Calculations on TaMn2Se6 (C2/m, No. 12) with r2SCAN+SOC yield a magnetocrystalline anisotropy coefficient of 0.16 MJ/m³, a magnetic anisotropy energy (MAE) of 0.099 meV per magnetic atom, an anisotropy field of 1.0 T, a magnetic hardness parameter of 1.11, a theoretical (BH)_max of 32 kJ/m³ and a spin magnetization μ₀M of 0.40 T.

Calculations on WBr3Cl (P-1, No. 2) with r2SCAN+U+rVV10 yield a mean net atomic charge of W from Bader analysis of 1.88 e, a mean net atomic charge of Br from Bader analysis of -0.45 e and a mean net atomic charge of Cl from Bader analysis of -0.55 e.

With GW (G0W0 from r2SCAN), we obtain for BaZnCO3F2 (P6_3/m, No. 176) a calculated band gap of 8.47 eV.

With HSE, we obtain for La4Ge2AsCl (I4/mmm, No. 139) a calculated band gap of 0.00 eV.